| compound | symmetry | case | method | remark | result |
|---|---|---|---|---|---|
| B2AlP3 | Imm2 | - | SevenNet-l3i5 (machine-learned potential) | - | shear modulus (Hill average) 70.74 GPa; Young's modulus (Hill average) 183.8 GPa; Poisson's ratio (Hill average) 0.299; Vickers hardness (empirical estimate) 10.68 GPa; longitudinal speed of sound in a polycrystal 9.326 km/s; transverse speed of sound in a polycrystal 4.994 km/s |
| VS₂ | P-3m1 | +3.6% biaxial strain in the (0001) plane | DFT-LDA | - | lowest optical phonon at the zone centre (negative if imaginary) 221.9 cm⁻¹ |
| SnGeO₂ | - | 2D slab | RPBE | doubtful | electron affinity 3.31 eV |
| Sb₂SeTe₂ | - | 2D slab | PET-OMAD-S (machine-learned potential) | - | mean in-plane Young's modulus of the sheet 43.41 N/m |